Calculated properties

Task: estimate the vdW-DF3-opt2 result for Pd2CuAs (Fm-3m).
Answer: DOS near E_F (about ±0.4 eV) 0.427 states/eV per atom

Q: What does WC give for γ-molybdenum monocarbide (P-6m2)?
A: The average volume per atom is 10 Å³/atom.

Q: What does DFT (PBEsol) give for a (010)-oriented surface of In3Al2As4Sb (Imm2) (8.5 Å thick layer)?
A: The γ_surf is 0.6 J/m^2.

Q: What does mBEEF give for aluminum-site iron (Fe(Al)) in high-temperature hexagonal barium monoaluminate (8.33% Fe doping)?
A: The calculated maximum gap around the Fermi energy is 2.869 eV and the calculated E_gap (HOMO-LUMO) is 2.869 eV.
In the lab, undoped BaAl2O4 (P63) shows a band gap of 5.8 eV (approximate).

Task: estimate the PET-OMat-S (machine-learned potential) result for a (110)-oriented surface of Ni3InAl2 (P4/mmm) (6.2 Å thick layer).
Answer: γ_surf 1.3 J/m^2

Task: estimate the DFT (r2SCAN) result for a neutral O vacancy (4-fold site) in BaPbHf2O6 (Amm2) (40-atom cell).
Answer: calculated maximum gap around the Fermi energy 1.926 eV and calculated E_gap (HOMO-LUMO) 1.926 eV

Task: estimate the hybrid DFT (HSE06) result for a (110)-oriented surface of aluminium antimonide (AlSb) (P4_2/mnm) (13.3 Å thick layer).
Answer: ionisation energy 5.3 eV
In the lab, AlSb (F-43m) shows an ionisation energy of 5.22 eV (single crystal, (110) face, 2e+17 carriers per cm³, 300 K, p-type, photoemission threshold).

Q: What does DFT (LDA) give for Cs2MgI4 (I4/mmm)?
A: The calculated lowest direct band-gap energy E_dir is 2.724 eV.

Q: What does TM give for sulfur-site phosphorus (P(S)) (site 1 of 2) in Cd7S4Se3 (R3) (1 of 8 replaced)?
A: The calculated E_gap (HOMO-LUMO) is 0.000 eV.

Q: What does PET-OMAD-S+D3(BJ) (machine-learned potential) give for Cs2NbSeCl5 (I4mm)?
A: The bulk modulus is 18 GPa.

Q: What does hybrid DFT (HSE06) give for a (110)-oriented surface of CaY4Rh5 (P4/mmm) (4.8 Å thick layer)?
A: The DOS near E_F (about ±0.2 eV) is 0.396 states/eV per atom.

Task: estimate the DFT (r2SCAN) result for a (110)-oriented surface of VRu3Si2 (P4/mmm) (8.2 Å thick layer) (remark: doubtful).
Answer: E_vac − E_F 4.7 eV